Computed values

formula; space group; method; modulus of rigidity [GPa]; elastic modulus (E) [GPa]; Poisson ratio; mass density [g/cm^3]; bulk modulus of elasticity [GPa]; Ranganathan–Ostoja-Starzewski anisotropy index
CoTaP; Pnma; r2SCAN meta-GGA; 135; 345; 0.28; 12; 265; 0.14